Calculated properties

r²SCAN-D4//ωB97X-D3(BJ) run on the gas-phase abstraction Ru(C2H5)Cp(CO)2 + Cl → Ru(CH3CH)Cp(CO)2 + HCl (remark: the same calculation in ωB97M-V missed its lab check on transition metals' reaction enthalpies) finished: molar reaction enthalpy ΔrH at T = 298 K = -45.7 kJ mol⁻¹
PBE0-D3(BJ)//ωB97X-D3(BJ) run on gas-phase silylation Ir(cod)Cp + SiH4 → Ir(SiH3)(cod) + CpH, cod: 1,5-cyclooctadiene (remark: not checked against measurements) finished: molar reaction enthalpy ΔrH at T = 298 K = 192.0 kJ mol⁻¹
r²SCAN-D4//ωB97X-D3(BJ) run on protolytic elimination of HCl from RuCl3F + HF to form RuCl2F2 in the gas phase (remark: the same calculation in ωB97M-V missed its lab check on transition metals' reaction enthalpies; a ground state's spin is unsure) finished: molar reaction enthalpy ΔrH at T = 298 K = 6.1 kJ mol⁻¹
r²SCAN-D4//ωB97X-D3(BJ) run on gas-phase ligand exchange between NbF5 and In(CH3)3 to form Nb(CH3)F4 and In(CH3)2F (remark: not checked against measurements) finished: molar reaction enthalpy ΔrH at T = 298 K = 39.9 kJ mol⁻¹
ωB97M-V//ωB97X-D3(BJ) (ωB97X-V for some structures) run on gas-phase reaction MoOF4 + Si(OCH3)(OSiH3)3 → Mo(OSi(OSiH3)3)(CH3O)F4, second reactant: a molecular model of a methoxy group; surface modeled: silica (remark: not checked against measurements) finished: molar reaction enthalpy ΔrH at T = 298 K = -17.3 kJ mol⁻¹, reaction Gibbs energy ΔrG at 100 °C and 1 bar = 52.9 kJ mol⁻¹, reaction Gibbs energy ΔrG at 200 °C and 1 bar = 72.2 kJ mol⁻¹, reaction Gibbs energy ΔrG at 300 °C and 1 bar = 91.2 kJ mol⁻¹, reaction Gibbs energy ΔrG at 400 °C and 1 bar = 110.2 kJ mol⁻¹
PW6B95-D3(BJ)//ωB97X-D3(BJ) run on the gas-phase protolysis Ti(CH3CH(CH3)O)4 + N2H4 → Ti(CH3CH(CH3)O)3(NH2NH) + CH3CH(CH3)OH (remark: the same calculation in ωB97M-V missed its lab check on transition metals' reaction enthalpies) finished: molar reaction enthalpy ΔrH at T = 298 K = 45.0 kJ mol⁻¹
PW6B95-D3(BJ)//ωB97X-D3(BJ) run on the gas-phase protolysis GaClF2 + HCl → GaCl2F + HF finished: molar reaction enthalpy ΔrH at T = 298 K = -31.7 kJ mol⁻¹
r²SCAN-D4//PBE0-D3(BJ) run on gas-phase reaction CH3CH2NCH2 → C2H5 + CH2N finished: enthalpy change for the reaction at 298 K = 271.7 kJ mol⁻¹
ωB97M-V//ωB97X-D3(BJ) run on the gas-phase abstraction Ir(Me-amd)(CO)2 + O → Ir(CH3NC(CH3)NCH2)(CO)2 + OH, Me-amd: N,N'-dimethylacetamidinate (remark: this method missed its lab check on transition metals' reaction enthalpies) finished: molar reaction enthalpy ΔrH at T = 298 K = -64.6 kJ mol⁻¹, reaction Gibbs energy ΔrG at 100 °C and 1 bar = -68.3 kJ mol⁻¹, reaction Gibbs energy ΔrG at 200 °C and 1 bar = -70.3 kJ mol⁻¹, reaction Gibbs energy ΔrG at 300 °C and 1 bar = -72.4 kJ mol⁻¹, reaction Gibbs energy ΔrG at 400 °C and 1 bar = -74.8 kJ mol⁻¹
ωB97M-V//ωB97X-D3(BJ) run on the gas-phase ligand exchange MoO2(acac)2 + SiH2Cl2 → MoO2(acac)Cl + SiH2ClOC(CH3)(CHC(CH3)(O)), acac: acetylacetonate (remark: not checked against measurements) finished: molar reaction enthalpy ΔrH at T = 298 K = 29.6 kJ mol⁻¹, reaction Gibbs energy ΔrG at 100 °C and 1 bar = 18.9 kJ mol⁻¹, reaction Gibbs energy ΔrG at 200 °C and 1 bar = 16.1 kJ mol⁻¹, reaction Gibbs energy ΔrG at 300 °C and 1 bar = 13.2 kJ mol⁻¹, reaction Gibbs energy ΔrG at 400 °C and 1 bar = 10.4 kJ mol⁻¹
PBE0-D3(BJ)//ωB97X-D3(BJ) run on protolytic elimination of HI from Ti(CH3O)I3 + CH3OH to form Ti(CH3O)2I2 in the gas phase (remark: the same calculation in ωB97M-V missed its lab check on transition metals' reaction enthalpies) finished: molar reaction enthalpy ΔrH at T = 298 K = -6.3 kJ mol⁻¹
PW6B95-D3(BJ)//ωB97X-D3(BJ) run on gas-phase metathesis reaction Zr(N(CH3)2)4 + BH3 ⟶ ZrH(N(CH3)2)3 + BH2N(CH3)2 (remark: not checked against measurements) finished: molar reaction enthalpy ΔrH at T = 298 K = -78.8 kJ mol⁻¹
CCSD(T)//ωB97X-D3(BJ) run on the gas-phase protolysis WCl2I3 + HI → WClI4 + HCl (remark: the same calculation in ωB97M-V missed its lab check on transition metals' reaction enthalpies; strong spin-orbit coupling is left out) finished: molar reaction enthalpy ΔrH at T = 298 K = -5.6 kJ mol⁻¹
ωB97M-V//ωB97X-D3(BJ) run on gas-phase oxidative addition of SiH2Cl2 to the iridium complex Ir(hfac)(CO), yielding IrH(SiHCl2)(hfac)(CO), hfac: hexafluoroacetylacetonate (remark: this method missed its lab check on transition metals' reaction enthalpies) finished: molar reaction enthalpy ΔrH at T = 298 K = -268.8 kJ mol⁻¹, reaction Gibbs energy ΔrG at 100 °C and 1 bar = -203.5 kJ mol⁻¹, reaction Gibbs energy ΔrG at 200 °C and 1 bar = -185.0 kJ mol⁻¹, reaction Gibbs energy ΔrG at 300 °C and 1 bar = -166.6 kJ mol⁻¹, reaction Gibbs energy ΔrG at 400 °C and 1 bar = -148.2 kJ mol⁻¹
PW6B95-D3(BJ)//ωB97X-D3(BJ) run on the gas-phase ligand exchange GeH2Cl2 + AlH3 → GeH3Cl + AlH2Cl (remark: not checked against measurements) finished: molar reaction enthalpy ΔrH at T = 298 K = -93.2 kJ mol⁻¹
ωB97M-V//ωB97X-D3(BJ) run on gas-phase ligand exchange between WH(O)Cl3 and BH3 to form WH2(O)Cl2 and BH2Cl (remark: not checked against measurements) finished: molar reaction enthalpy ΔrH at T = 298 K = -34.8 kJ mol⁻¹, reaction Gibbs energy ΔrG at 100 °C and 1 bar = -41.6 kJ mol⁻¹, reaction Gibbs energy ΔrG at 200 °C and 1 bar = -43.3 kJ mol⁻¹, reaction Gibbs energy ΔrG at 300 °C and 1 bar = -45.0 kJ mol⁻¹, reaction Gibbs energy ΔrG at 400 °C and 1 bar = -46.6 kJ mol⁻¹